Computed values

Formula & Symmetry & Functional & Result \\
\hline
RbNaZn2Sb2 & P-3m1 & r2SCAN+rVV10 & occupation n_5p per Sb atom 4.6; band center ε_5p − E$_{VBM}$ of occupied Sb states -2.05 eV \\
K$_3$AgMn$_2$Br$_8$ & P$\bar{3}$m1 & r2SCAN+U+rVV10 & occupation n_4p per Br atom 5.7; band center ε_4p − E$_{VBM}$ of occupied Br states -2.12 eV \\
YSc$_2$N & R$\bar{3}$m & DFT (r2SCAN) & occupation n_4d per Y atom 2.3; normalized first moment of the occupied Y 4d projected density of states about E$_F$ -0.91 eV; occupation n_3d per Sc atom 1.6; normalized first moment of the occupied Sc 3d projected density of states about E$_F$ -2.05 eV; occupation n_2p per N atom 4.2; normalized first moment of the occupied N 2p projected density of states about E$_F$ -4.11 eV \\
CsRb$_2$MoCl$_6$ & Pmmn & r2SCAN+U+rVV10 & occupation n_5p per Cs atom 6.0; band center ε_5p − E$_{VBM}$ of occupied Cs states -7.16 eV; occupation n_4p per Rb atom 6.0; band center ε_4p − E$_{VBM}$ of occupied Rb states -9.58 eV; occupation n_4d per Mo atom 4.5; band center ε_4d − E$_{VBM}$ of occupied Mo states -2.43 eV \\
K$_6$Be$_8$O$_{11}$ & P$\bar{1}$ & DFT (r2SCAN) & occupation n_3p per K atom 5.9; band center ε_3p − E$_{VBM}$ of occupied K states -12.20 eV; occupation n_2p per O atom 5.1; band center ε_2p − E$_{VBM}$ of occupied O states -1.89 eV \\
La$_2$Se$_5$ & Cmcm & r2SCAN+rVV10 & occupation n_5d per La atom 1.9; occupation n_4f per La atom 0.2; normalized first moment of the occupied La 4f projected density of states about E$_F$ -1.87 eV; occupation n_4p per Se atom 4.3; normalized first moment of the occupied Se 4p projected density of states about E$_F$ -2.68 eV \\
Y$_2$Ni$_4$CuGe$_3$ & P$\bar{4}$m2 & DFT (r2SCAN) & occupation n_4d per Y atom 2.1; normalized first moment of the occupied Y 4d projected density of states about E$_F$ -2.70 eV; occupation n_3d per Ni atom 8.9; normalized first moment of the occupied Ni 3d projected density of states about E$_F$ -2.02 eV; occupation n_3d per Cu atom 9.7; normalized first moment of the occupied Cu 3d projected density of states about E$_F$ -3.10 eV \\
Mg3InGa3 & C2/m & DFT (r2SCAN) & occupation n_4p per Ga atom 2.7; normalized first moment of the occupied Ga 4p projected density of states about E$_F$ -2.82 eV \\
BaInCr$_2$O$_8$ & P$\bar{3}$ & r2SCAN+U & occupation n_5p per Ba atom 5.9; normalized first moment of the occupied Ba 5p projected density of states about E$_F$ -12.75 eV; occupation n_5s per In atom 0.5; normalized first moment of the occupied In 5s projected density of states about E$_F$ -7.71 eV; occupation n_5p per In atom 0.6; normalized first moment of the occupied In 5p projected density of states about E$_F$ -6.16 eV \\
La$_4$Ni$_2$GaGe$_4$ & C2/m & DFT (r2SCAN) & occupation n_5d per La atom 2.2; normalized first moment of the occupied La 5d projected density of states about E$_F$ -2.25 eV; occupation n_4f per La atom 0.2; normalized first moment of the occupied La 4f projected density of states about E$_F$ -1.50 eV; occupation n_3d per Ni atom 8.8; normalized first moment of the occupied Ni 3d projected density of states about E$_F$ -1.85 eV \\
ScZr$_3$Pd$_{12}$ & P4/mmm & DFT (r2SCAN) & occupation n_3d per Sc atom 1.7; normalized first moment of the occupied Sc 3d projected density of states about E$_F$ -2.85 eV; occupation n_4d per Zr atom 2.8; normalized first moment of the occupied Zr 4d projected density of states about E$_F$ -3.42 eV; occupation n_4d per Pd atom 9.3; normalized first moment of the occupied Pd 4d projected density of states about E$_F$ -3.39 eV \\
SmAuIn & P$\bar{6}$2m & DFT (r2SCAN) & occupation n_5d per Sm atom 2.2; normalized first moment of the occupied Sm 5d projected density of states about E$_F$ -2.45 eV; occupation n_5d per Au atom 9.5; normalized first moment of the occupied Au 5d projected density of states about E$_F$ -5.18 eV; occupation n_5s per In atom 1.2; normalized first moment of the occupied In 5s projected density of states about E$_F$ -5.88 eV \\